DFT results

Compound & System & Method & Result \\
\hline
gaseous GeF(OH)2 & name: fluorodihydroxogermanium & ωB97X-D3(BJ) & Ge-F internuclear distance 1.754 Å; distance from the germanium centre to a ligand oxygen atom 1.766 Å; angle between the Ge–F and Ge–O bonds 108 °; O-Ge-O bond angle 103 ° \\
gaseous GeF2Br2 & name: dibromodifluorogermane & ωB97X-D3(BJ) & distance from the germanium centre to a ligand fluorine atom 1.712 Å; distance from the germanium centre to a ligand bromine atom 2.242 Å; Br-Ge-Br bond angle 114 °; narrowest Br–Ge–F angle 109 °; largest Br–Ge–F bond angle 110 °; F-Ge-F bond angle 105 ° \\
gaseous GeF2Cl⁻ & singlet, anion of: chlorodifluorogermyl radical & ωB97X-D3(BJ) & distance from the germanium centre to a ligand fluorine atom 1.810 Å; Ge-Cl internuclear distance 2.332 Å; angle between the Ge–Cl and Ge–F bonds 96 °; F-Ge-F bond angle 95 ° \\
gaseous GeF(OH)⁻ & doublet, anion of: fluoro(hydroxo)germanium & ωB97X-D3(BJ) & Ge-F internuclear distance 1.863 Å; Ge-O internuclear distance 1.871 Å; angle between the Ge–F and Ge–O bonds 92 ° \\